Simulation summary

CuGaMo2O8 (C2/c)
functional: r2SCAN + spin-orbit coupling
valence spin splitting: 0.00 meV
valence spin splitting coefficient α: 0.00 eV Å
conduction spin splitting: 0.00 meV
conduction spin splitting coefficient α: 0.00 eV Å

Ag5PSe4Cl2 (Amm2)
functional: r2SCAN + spin-orbit coupling
valence spin splitting: 0.00 meV
conduction spin splitting: 0.00 meV
conduction spin splitting coefficient α: 0.14 eV Å

beta-strontium cyanamide
functional: r2SCAN + spin-orbit coupling
valence spin splitting: 0.00 meV
valence spin splitting coefficient α: 0.00 eV Å
conduction spin splitting: 0.00 meV
conduction spin splitting coefficient α: 0.00 eV Å

CeVO4F (C2/m)
functional: r2SCAN + spin-orbit coupling
valence spin splitting: 0.00 meV
valence spin splitting coefficient α: 0.00 eV Å
conduction spin splitting: 0.00 meV
conduction spin splitting coefficient α: 0.00 eV Å

RbAgZnSe2 (Cmme)
functional: r2SCAN + spin-orbit coupling
valence spin splitting: 0.00 meV
valence spin splitting coefficient α: 0.00 eV Å
conduction spin splitting: 0.00 meV
conduction spin splitting coefficient α: 0.00 eV Å

cubic dicalcium stannide
functional: r2SCAN + spin-orbit coupling
valence spin splitting: 0.00 meV
valence spin splitting coefficient α: 0.00 eV Å
conduction spin splitting: 0.00 meV
conduction spin splitting coefficient α: 0.00 eV Å

NaBiMgCl6 (P-31c)
functional: r2SCAN + spin-orbit coupling
valence spin splitting: 0.00 meV
valence spin splitting coefficient α: 0.00 eV Å
conduction spin splitting: 0.00 meV
conduction spin splitting coefficient α: 0.00 eV Å

Rb2TlZn2F7 (I4/mmm)
functional: r2SCAN + spin-orbit coupling
valence spin splitting: 0.00 meV
valence spin splitting coefficient α: 0.00 eV Å
conduction spin splitting: 0.00 meV
conduction spin splitting coefficient α: 0.00 eV Å

Rb2NaAgSe2 (Ibam)
functional: r2SCAN + spin-orbit coupling
valence spin splitting: 0.00 meV
valence spin splitting coefficient α: 0.00 eV Å
conduction spin splitting: 0.00 meV
conduction spin splitting coefficient α: 0.00 eV Å

KAtF2 (R-3m)
functional: r2SCAN + spin-orbit coupling
valence spin splitting: 0.00 meV
valence spin splitting coefficient α: 0.00 eV Å
conduction spin splitting: 0.00 meV
conduction spin splitting coefficient α: 0.00 eV Å

C26H26Br2N4O2 (P-1)
functional: r2SCAN + spin-orbit coupling
valence spin splitting: 0.00 meV
valence spin splitting coefficient α: 0.00 eV Å
conduction spin splitting: 0.00 meV
conduction spin splitting coefficient α: 0.00 eV Å

KTl2SbCl6 (R3)
functional: r2SCAN + spin-orbit coupling
valence spin splitting: 0.00 meV
conduction spin splitting: 5 meV
conduction spin splitting coefficient α: 0.11 eV Å

CrSn3(PO4)6 (R3)
functional: r2SCAN + spin-orbit coupling
valence spin splitting: 7 meV
conduction spin splitting: 7 meV

K4ZrTe4 (P42/nmc)
functional: r2SCAN + spin-orbit coupling
valence spin splitting: 0.00 meV
valence spin splitting coefficient α: 0.00 eV Å
conduction spin splitting: 0.00 meV
conduction spin splitting coefficient α: 0.00 eV Å

LuGa(BO3)2 (R-3)
functional: r2SCAN + spin-orbit coupling
valence spin splitting: 0.00 meV
valence spin splitting coefficient α: 0.00 eV Å
conduction spin splitting: 0.00 meV
conduction spin splitting coefficient α: 0.00 eV Å

Cs2NaBiCl6 (R-3)
functional: r2SCAN + spin-orbit coupling
valence spin splitting: 0.00 meV
valence spin splitting coefficient α: 0.00 eV Å
conduction spin splitting: 0.00 meV
conduction spin splitting coefficient α: 0.00 eV Å